DFT results

## monoclinic Nb₂MoWS₂Se₆ (space group #6), 2/2 superlattice
r²SCAN results
DOS near E_F (about ±0.4 eV): 0.406 states/eV per atom

## InS, sheet, two layers, turned 180°, S over In
optB88-vdW results
EA: 5.29 eV

## YInCl₂, 2D sheet, double layer, interlayer rotation 180°, Cl at the Y top site
rSCAN results
DOS near E_F (about ±0.2 eV): 0.955 states/eV per atom

## Bi₂Te₃, 2D sheet, two monolayers in the same orientation, tellurium above tellurium
LDA results
binding energy per unit area between the two layers: 0.112 J/m²

## hexagonal Co₂AgPd (space group #187), 2/2 superlattice
PET-OMat-S (machine-learned potential) results
mean atomic volume: 14.0 Å³ per atom

## trigonal GaSbAl₂N₂As₂ (space group #156), 1/1 superlattice
GGA-PBEsol results
E_f: -0.07 eV/atom

## monoclinic GeSnO₄ (space group #11)
RPBE results
E_f: -1.24 eV/atom

## InGaSSe, 2D sheet, bilayer, parallel stacking, Se above a hollow site
PBE+D3(BJ) results
binding energy per unit area between the two layers: 0.291 J/m²

## orthorhombic Ti₂WMoSi₄ (space group #25)
GGA-PBE results
mean atomic volume: 14.8 Å³ per atom

## NiAs-type MoN (space group P63/mmc)
GGA-PBE results
DOS near E_F (about ±0.4 eV): 0.491 states/eV per atom

## monoclinic HgAlGaS₄ (space group #3), 2/2 superlattice
GGA-PBEsol results
crystallographic density D_x: 4.554 g/cm³
average nearest-neighbor distance: 2.310 Å
a: 5.510 Å
unit cell dimension b: 10.22 Å
c-axis lattice parameter: 5.513 Å
lattice parameter β (conventional cell): 90.00 °

## GeBi₂Te₄, 2D sheet
rev-vdW-DF2 results
computed band gap: 0.38 eV

## ZrSSe, 2D sheet, double layer, interlayer rotation 180°, S at the Zr top site
r²SCAN results
remark: doubtful
EA: 5.37 eV

## Al₂TeSe, 2D sheet, bilayer, 180° twist, Se above a hollow site
PBE+D3(BJ) results
remark: doubtful
EA: 3.68 eV

## W2CrMoN4 (space group P-3m1), 1 + 1 superlattice
MACE-MPA-0 (machine-learned potential) results
B_0: 409 GPa

## TiVSiGe (space group Pmmm), 2 + 2 superlattice
revTPSS results
DOS near E_F (about ±0.4 eV): 0.622 states/eV per atom